Task: estimate the r2SCAN+rVV10 shifted to the HSE06 gap result for YICl2 (space group C2/m).
Answer: onset of direct absorption at 1 per μm 4.65 eV, theoretical onset above band gap 0.27 eV, onset of direct absorption at 10 per μm 4.73 eV, direct absorption at 589 nm 0.00 per μm and efficiency of an ideal solar cell 0.5 μm thick by direct absorption 0.0 %

Task: estimate the r2SCAN+U shifted to the HSE06 gap result for (NH4)2NaVF6 (space group C2/m).
Answer: onset of direct absorption at 1 per μm 7.30 eV, theoretical onset above band gap 3.70 eV, onset of direct absorption at 10 per μm 7.62 eV, direct absorption at 589 nm 0.00 per μm and efficiency of an ideal solar cell 0.5 μm thick by direct absorption 0.0 %

Q: What does r2SCAN shifted to the HSE06 gap give for La3BS6 (space group Cmc21)?
A: The onset of direct absorption at 1 per μm is 3.09 eV, the theoretical onset above band gap is 0.37 eV, the onset of direct absorption at 10 per μm is 3.66 eV, the direct absorption at 589 nm is 0.00 per μm and the efficiency of an ideal solar cell 0.5 μm thick by direct absorption is 4.3 %.

Q: What does r2SCAN+U shifted to the HSE06 gap give for Y3MnO6 (space group Cmc21)?
A: The onset of direct absorption at 1 per μm is 2.95 eV, the theoretical onset above band gap is 0.06 eV, the onset of direct absorption at 10 per μm is 3.93 eV, the direct absorption at 589 nm is 0.00 per μm and the efficiency of an ideal solar cell 0.5 μm thick by direct absorption is 3.7 %.

Task: estimate the r2SCAN shifted to the HSE06 gap result for lead zirconate (space group Pba2).
Answer: onset of direct absorption at 1 per μm 4.12 eV, theoretical onset above band gap 0.02 eV, onset of direct absorption at 10 per μm 4.77 eV, direct absorption at 589 nm 0.00 per μm and efficiency of an ideal solar cell 0.5 μm thick by direct absorption 0.0 %

Q: What does r2SCAN+rVV10 shifted to the HSE06 gap give for cesium sodium lanthanum chloride (space group C2/m)?
A: The onset of direct absorption at 1 per μm is 6.63 eV, the theoretical onset above band gap is 0.08 eV, the onset of direct absorption at 10 per μm is 6.73 eV, the direct absorption at 589 nm is 0.00 per μm and the efficiency of an ideal solar cell 0.5 μm thick by direct absorption is 0.0 %.

Task: estimate the r2SCAN shifted to the HSE06 gap result for Cs2Nb4O11 (space group Imma).
Answer: onset of direct absorption at 1 per μm 4.76 eV, theoretical onset above band gap 0.19 eV, onset of direct absorption at 10 per μm 5.03 eV, direct absorption at 589 nm 0.00 per μm and efficiency of an ideal solar cell 0.5 μm thick by direct absorption 0.0 %

Q: What does r2SCAN+U shifted to the HSE06 gap give for Li2Ni(CO3)2 (space group P2_1/c)?
A: The onset of direct absorption at 1 per μm is 6.00 eV, the theoretical onset above band gap is 0.72 eV, the onset of direct absorption at 10 per μm is 6.12 eV, the direct absorption at 589 nm is 0.00 per μm and the efficiency of an ideal solar cell 0.5 μm thick by direct absorption is 0.0 %.

Task: estimate the r2SCAN shifted to the HSE06 gap result for Rb3Tm(BO3)2 (space group P-3m1) (remark: 4f levels left out).
Answer: onset of direct absorption at 1 per μm 5.41 eV, theoretical onset above band gap 1.06 eV, onset of direct absorption at 10 per μm 7.76 eV, direct absorption at 589 nm 0.00 per μm and efficiency of an ideal solar cell 0.5 μm thick by direct absorption 0.0 %

Q: What does r2SCAN+rVV10 shifted to the HSE06 gap give for RbAgS (space group Cmcm)?
A: The onset of direct absorption at 1 per μm is 3.79 eV, the theoretical onset above band gap is 0.77 eV, the onset of direct absorption at 10 per μm is 4.05 eV, the direct absorption at 589 nm is 0.00 per μm and the efficiency of an ideal solar cell 0.5 μm thick by direct absorption is 0.3 %.

Task: estimate the r2SCAN+rVV10 shifted to the HSE06 gap result for C9H9NO2 (space group P-1).
Answer: onset of direct absorption at 1 per μm 3.99 eV, theoretical onset above band gap 0.02 eV, onset of direct absorption at 10 per μm 4.15 eV, direct absorption at 589 nm 0.00 per μm and efficiency of an ideal solar cell 0.5 μm thick by direct absorption 0.0 %

Task: estimate the r2SCAN+rVV10 shifted to the HSE06 gap result for Sc3TeCl7 (space group P3m1).
Answer: onset of direct absorption at 1 per μm 3.22 eV, theoretical onset above band gap 0.02 eV, onset of direct absorption at 10 per μm 3.29 eV, direct absorption at 589 nm 0.00 per μm and efficiency of an ideal solar cell 0.5 μm thick by direct absorption 2.7 %

Q: What does r2SCAN+rVV10 shifted to the HSE06 gap give for K2Tl3Br5 (space group C2/m)?
A: The onset of direct absorption at 1 per μm is 3.40 eV, the theoretical onset above band gap is 0.21 eV, the onset of direct absorption at 10 per μm is 4.17 eV, the direct absorption at 589 nm is 0.00 per μm and the efficiency of an ideal solar cell 0.5 μm thick by direct absorption is 1.5 %.

Q: What does r2SCAN shifted to the HSE06 gap give for HgGaAlS4 (space group I-4)?
A: The onset of direct absorption at 1 per μm is 2.89 eV, the theoretical onset above band gap is 0.04 eV, the onset of direct absorption at 10 per μm is 3.69 eV, the direct absorption at 589 nm is 0.00 per μm and the efficiency of an ideal solar cell 0.5 μm thick by direct absorption is 5.8 %.

Q: What does r2SCAN shifted to the HSE06 gap give for CdTeF6 (space group R-3)?
A: The onset of direct absorption at 1 per μm is 5.02 eV, the theoretical onset above band gap is 0.47 eV, the onset of direct absorption at 10 per μm is 5.05 eV, the direct absorption at 589 nm is 0.00 per μm and the efficiency of an ideal solar cell 0.5 μm thick by direct absorption is 0.0 %.

Task: estimate the r2SCAN+U shifted to the HSE06 gap result for Mn2Si2O7 (space group C2/m).
Answer: onset of direct absorption at 1 per μm 3.58 eV, theoretical onset above band gap 0.11 eV, onset of direct absorption at 10 per μm 3.99 eV, direct absorption at 589 nm 0.00 per μm and efficiency of an ideal solar cell 0.5 μm thick by direct absorption 0.9 %